DFT results

As4 Ge2 Sr3 (No. 15) by r2SCAN+rVV10 shifted to the HSE06 gap → static refractive index n(0) 3.11, electronic dielectric constant 9.64, index of refraction at 589 nm 3.82, long-wavelength refractive-index anisotropy 0.214, birefringence value (Δn) at λ = 589 nm 0.239, energy at which direct absorption first reaches 1 per micrometre 1.66 eV
ScMg2Ge (P4/mmm) by r2SCAN → ε_1 at 633 nm 6.3, ε_2 at 633 nm 17